Computed values

adsorbate-free Co(0001) surface, ordered monolayer of the carboxylic acid C13H23F3O2 (R-COOH → RCOO* + ½ H2, R = 12,12,12-trifluorododecyl) by rev-vdW-DF2 (remark: this kind of calculation missed its lab check) -> molecular areal density of lowest energy per molecule (candidates 3.17, 3.81 and 4.76) 4.76 molecules/nm²
cubic scandium sesquioxide (Ia-3), Ta on the Sc site, substituting at Wyckoff site 24d with 6 O around it at a mean 2.12 Å, best-case growth environment for doping, Ta and Sc chemical potentials 0 and -2.91 eV versus their elemental reservoirs by r2SCAN with HSE06 band edges (remark: not checked against measurements) -> defect formation energy ΔHD,q (q = +2, EF = EV) -7.56 eV, defect formation energy ΔHD,q (q = +1, EF = EV) -3.02 eV, defect formation energy ΔHD,q (q = 0, EF = EV) 1.62 eV, defect formation energy ΔHD,q (q = -1, EF = EV) 6.60 eV, defect formation energy ΔHD,q (q = -2, EF = EV) 12.01 eV, defect formation energy ΔHD,q (q = -3, EF = EV) 17.68 eV